Computed values

Al4Sb3As (I-42m) by r²SCAN+rVV10 -> calculated E<sub>g</sub> (direct) 1.36 eV
BaBi2O6 (P-31m) by r²SCAN+rVV10 -> ρ 6.98 g cm⁻³, signed distance to the hull of all other phases (positive above) 8 meV/atom, cohesion energy 4.26 eV per atom
AlCdAgTe<sub>3</sub> (Cm) by AMSET without the carriers' screening of phonons (r²SCAN's bands fitted to HSE06's, with spin-orbit coupling) -> AMSET electron drift mobility at T = 600 K 171 cm² V⁻¹ s⁻¹, S (AMSET, n<sub>e</sub> = 10¹⁹ cm⁻³, T = 600 K) -165 μV/K, AMSET electron mobility along the second-best axis at 600 K 152 cm² V⁻¹ s⁻¹, 1/τ<sub>POP</sub> (electrons, pure crystal, 600 K) 55.6 per ps, relative contribution of polar optical phonons to electron scattering in the pure crystal at 600 K 93 %, AMSET n-type PF_best/PF_worst at 600 K and the optimal doping for the best axis 17.0
AlPdCaSi<sub>2</sub>(112) surface (I-4m2) by r2SCAN meta-GGA -> electron work function 4.30 eV